Simulation summary

| Compound | Space group | Theory | Result |
|---|---|---|---|
| ZnFe4Nb | F-43m, #216 | r²SCAN | enthalpy of formation 0.00 eV/atom |
| AlKS4 | P-1, #2 | r²SCAN+rVV10 | density-of-states mass of conduction electrons 3.6 m₀; conduction band effective density of states Nc at room temperature 1.7e+20 cm^-3; gap to the next-higher conduction band 0.47 eV; effective mass of a hole (m*h) 2.6 m₀; effective hole mass for density of states calculations 2.9 m₀; valence band effective density of states Nv at room temperature 1.2e+20 cm^-3 |